compound  symmetry  case  functional  remark  result
tetragonal Ag$_2$CuSbS$_4$  I-42m  S-site As (As$_{S}$), 1 out of 16  PBEsol  -  D(E) averaged from about 0.4 eV below to about 0.4 eV above E$_F$ 0.320 states/eV per atom
CuMoO4-III  P-1  (001) surface, 5.8 Å film  r²SCAN  not the ground state  EA 6.6 eV
trigonal Hf$_6$NiSe$_2$  P31m  neutral H interstitial (H$_{i}$), calculated in a cell of 27 atoms  HSE06  -  D(E) averaged from about 0.4 eV below to about 0.4 eV above E$_F$ 0.450 states/eV per atom
Ruddlesden–Popper NaLaTiO$_4$  -  (1 0 0) surface, 9.4 Å thin film  AM05  -  ionisation energy 4.6 eV
hexagonal Mg$_5$Bi  P-62m  (10-10) surface, 9.6 Å thin film  PET-OMat-S (machine-learned potential)  -  surface energy γ 0.6 J/m²
rhombohedral Mg$_3$Bi$_2$ (trimagnesium dibismuthide)  R-3c  (0001) surface, 11.5 Å thin film  PBEsol  -  surface energy γ 0.4 J/m²
monoclinic Ti$_6$Ni$_2$N  C2/m  (1 1 0) surface, 11.4 Å thin film  HISS  -  work function Φ 3.5 eV
cubic AuSnBi  F-43m  (1 1 0) surface, 12.1 Å thin film  r²SCAN  doubtful  D(E) averaged from about 0.2 eV below to about 0.2 eV above E$_F$ 0.407 states/eV per atom